First-principles data

## In3GaSe4 (space group P3m1)
PET-OMAD-S+D3(BJ) (machine-learned potential) results
second-order elastic constant C44: 6.00 GPa

## RhCo4Ag (space group P-6)
MACE-MPA-0 (machine-learned potential) results
second-order elastic constant C44: 51.48 GPa